Within r²SCAN on r²SCAN+rVV10 geometries, a free-standing (101) film of 5 cation layers cut from tetragonal (P42/nmc) Hf0.5Zr0.5O2 (indexed on a 3.6 × 3.6 × 5.2 Å cell, Hf and Zr in alternate planes, 1×2 cell, bare) (remark: not checked against measurements) is found to have a surface energy σ (mean of both faces) of 1.2 J/m^2, a relative energy with the bulk monoclinic (P21/c) phase set to zero of 465.3 meV per cation, a parent-crystal ΔE vs. bulk monoclinic (P21/c) of 114.1 meV per cation and an abs(E$_{vac}$(top face) − E$_{vac}$(bottom face)) of 0.04 eV.

Within DFT (LDA), wurtzite Al$_{0.67}$Sc$_{0.33}$N containing 4.17 at.% boron relative to total cations (fully relaxed Al$_{30}$Sc$_{16}$B$_{2}$N$_{48}$ supercell, one special quasi-random structure) (remark: not checked against measurements) is found to have a unit-cell parameter a of 3.247 Å and a cell parameter c of 4.840 Å.

An O atom (bonded to 3 In and 1 Zn; 3.42 Å from the defect) at an O vacancy holding two H (charge +2; as one H on metal and a hydroxyl; the missing O was bonded to 2 Ga and 1 Zn; nearest metals Ga at 1.8 Å, Zn at 2.0 Å, Ga at 2.7 Å, Zn at 3.1 Å and Zn at 3.6 Å) in low-density a-InGaZnO$_{4}$ (ρ = 5.24 g/cm³) was studied in DFT-r2SCAN (remark: not checked against measurements; a learned potential made the glass; without the cell's charged background, about 0.2 eV higher per unit of positive charge; with the core hole its sign may differ), where its O 1s XPS binding energy shift (initial-state approximation) referenced to the mean of all O sites in the defect-free film equals -0.19 eV and its initial-state O 1s core-level shift (CLS) from the same atom's binding energy in the pristine structure equals 0.30 eV.

one zinc atom incorporated on the titanium sublattice of C54-type TiSi$_{2}$ at 1.0 Å below the silicon-terminated (111) face (indices refer to a cell with a < b < c) was studied in r²SCAN+rVV10 on rescaled rev-vdW-DF2 geometries (remark: the same calculation in rev-vdW-DF2 missed its lab check on pure metals; the clean surface is partly reconstructed), where its formation energy of substitutional Zn on the Ti site (referenced to the elemental solids) equals 2.32 eV and its segregation energy E$_{seg}$ with respect to the same type of site at a depth of 4.7 Å (negative if this site is favoured) equals -1.30 eV.

Within r²SCAN ΔSCF on r²SCAN+rVV10 geometries, a C atom (in C6H18N3Sn; bonded to 3 H and N; C-N 1.47 Å) of the adsorbed product of the step O-H* + Sn(NMe2)4 → O-Sn(NMe2)3* + HNMe2 on hydroxylated (001) surface of monoclinic HfO$_{2}$ with 7.6 bridging OH groups per nm² (at a coverage of 0.95/nm²) (remark: its lab check passed, but had no case like this; the product may have lower forms) is found to have a C 1s binding energy (referenced to the vacuum level of the adsorbate-free surface, calibrated to one measured line) of 290.52 eV.

W substituting for one Al atom at a depth of 2.1 Å in Al/Ni-terminated NiAl(110) was studied in rev-vdW-DF2, where its W height above the topmost atoms of the clean surface equals -2.05 Å, its off-site displacement of W equals 0.08 Å, its closest tungsten–nickel contact distance equals 2.41 Å, its closest tungsten–aluminum contact distance equals 2.91 Å, its Bader charge on W equals 0.37 e and its max. host atom displacement equals 0.07 Å.

Within optB88-vdW//rev-vdW-DF2, the reaction RhCl(CO)2* + B* → Rh(CO)2* + BCl* on Rh(111) precovered with 23.8 B per nm² (1.01 nm² cell) (remark: the same calculation in rev-vdW-DF2 missed its lab check on clean surfaces' barriers; the surface itself rearranges; an adsorbed state may be short-lived; it may split as it lands; the layer has a lower arrangement that the search missed; the barrier may be too high, as the path starts above the reactants' lowest state; the layer rearranges into a lower form than its reference) is found to have an E$_{act}$ vs. separately adsorbed reactants of 1.84 eV.

CH$_{2}$CHCH$_{2}$ on the (0001) surface of ruthenium was studied in rev-vdW-DF2 (remark: this method missed its lab check), where its formation energy ΔE$_{f}$ with respect to gaseous CH$_{4}$ and H$_{2}$ equals 1.61 eV.

Within B2GP-PLYP-D3(BJ)//ωB97X-D3(BJ), the gas-phase reaction e + CH$_{2}$(SiCl$_{3}$)$_{2}$ → SiCl$_{3}$CH$_{2}$SiCl$_{2}$⁺ + Cl + 2e with rearrangement of the fragment ion (parent molecule: bis(trichlorosilyl)methane) (remark: not checked against measurements) is found to have a thermodynamic threshold (T = 0 K) of 11.39 eV.

fluorite-type AuIn$_{2}$ (r2SCAN lattice parameters and atomic positions) was studied in PBEsol + Boltzmann transport with a constant mean free path (remark: the same calculation in r2SCAN missed its lab check), where its Hall carrier concentration n$_{H}$ at 295 K (from the magnitude of the mean R$_{H}$) equals 18.8 ×10²² cm⁻³ and its μ$_{H}$(295 K) per nm of mean free path equals 0.294 cm2/V·s.

ScNi2Si2 (I4/mmm) was studied in LAK (remark: not checked against measurements), where its total Fermi surface area, summed over both spins equals 33.5 Å⁻², its average Fermi velocity equals 4.68 ×10⁵ m/s and its electronic density of states at the Fermi energy, N(E$_{F}$) equals 0.714 states/(eV atom).

Within B2GP-PLYP-D3(BJ)//ωB97X-D3(BJ), the gas-phase ion-pair formation e⁻ + TiMeCl → TiMe⁺ + Cl⁻ + e⁻ (remark: not checked against measurements) is found to have a thermodynamic threshold (T = 0 K) of 7.79 eV.